DFT results

LDA+SOC predicts that L21 UNi₂In has a density of states within about 0.2 eV of the Fermi level of 1.455 states/eV per atom.
r2SCAN-L gives the (100) YbRu₂Ge₂ surface (No. 139) (thickness t = 8.4 Å) (remark: doubtful) a density of states within about 0.2 eV of the Fermi level of 0.522 states/eV per atom.
vdW-DF2 gives the (100) surface of MnCu4S5 (I-4) (16.2 Å film) a density of states within about 0.2 eV of the Fermi level of 0.429 states/eV per atom, a spin polarisation near the Fermi level of 40.53 % and a largest spin moment on one atom of 1.905 μB.
vdW-DF2 predicts that the (100) Ta₂SnSe₄ surface (No. 44) (thickness t = 8.5 Å) has a density of states within about 0.2 eV of the Fermi level of 0.418 states/eV per atom.